| Crystal | Space group | System | Theory | Result |
|---|---|---|---|---|
| Hf<sub>2</sub>BeC<sub>2</sub> | R3m, No. 160 | - | r2SCAN | resistivity at 300 K 12.0 μΩ cm |
| TiTaO<sub>4</sub> | Cmm2, No. 35 | double counting: following, bands: r2scan, kelvin: 600, wavelength: 5000 | r2SCAN+DMFT at 600 K with no U on the anions | paramagnet's gap in DMFT's optics 0.0 eV; reflectance at 5000 nm by DMFT 72 %; solar absorptance of a flat surface by DMFT 82 %; daylight transmittance of a metal's 10 nm film by DMFT 86 % |
| VSi2 | Ccce | spin-orbit: if heavy | r2SCAN | logarithmic mean energy of the phonons that couple 32.9 meV; London penetration depth without defects in r2SCAN, with any correction for spin-orbit coupling 98 nm; coherence length without defects in r2SCAN, with any correction for spin-orbit coupling 568 nm; product of λ and the phonons' mean square energy in r2SCAN, with any correction for spin-orbit coupling 499 meV² |
| GeSiHI | P3m1, No. 156 | donors: 10, acceptors: 10, bias: 0.3 | HSE06 with spin-orbit coupling | computed excess of its least direct gap over that gap 0.04 eV; density-of-states mass of the n side's electrons 0.47 mₑ |
| LiTiIrSn | F-43m, No. 216 | - | r2SCAN+rVV10 | bulk modulus 160 GPa |
| CoFeAu<sub>2</sub>O<sub>4</sub> | P2/m, No. 10 | - | r2SCAN+U | bulk modulus 172 GPa |
| BiScGaO4 | R-3m | (0001) surface | r2SCAN | surface energy 0.44 J/m² |
| YGaN<sub>2</sub> | I-42d, No. 122 | - | r2SCAN | density 5.84 g/cm³; energy above competing phases 248 meV/atom; cohesive energy 5.19 eV/atom |
| ScZrCN | R3m | - | r2SCAN | bulk modulus 213 GPa |
| BiInSe<sub>2</sub> | P6<sub>3</sub>/mmc, No. 194 | - | HSE06 with spin-orbit coupling | band gap by HSE06 with spin-orbit coupling 0.18 eV; inversion energy by HSE06 (negative if inverted) -4.80 eV; topological band gap by HSE06 0.00 eV |
| SrLa3Mn4Sn4 | Pm | - | r2SCAN+DMFT at 600 K with a fixed double counting, paramagnetic, from the conductivity under 0.5 eV | plasma energy of the conductivity under 0.5 eV by DMFT 2.51 eV |
| Pd<sub>4</sub>Be<sub>7</sub>Si | R-3m, No. 166 | - | r2SCAN | density 6.90 g/cm³; cohesive energy 4.38 eV/atom; states at Fermi level 0.245 per eV per atom |
| Zn<sub>3</sub>TeO<sub>6</sub> | Ia-3, No. 206 | - | r2SCAN | computed band gap 1.61 eV |
| SrTi<sub>2</sub>SnO<sub>6</sub> | I4mm, No. 107 | - | r2SCAN | bulk modulus 75 GPa |
| Mo<sub>3</sub>C<sub>2</sub> | Pnnm, No. 58 | (031) surface plane | r2SCAN | surface energy 2.38 J/m² |
| ordered Mg<sub>0.2</sub>Cd<sub>0.8</sub>Se | I-4, No. 82 | - | r2SCAN+rVV10 | density 5.17 g/cm³; energy above competing phases 6 meV/atom; cohesive energy 2.93 eV/atom |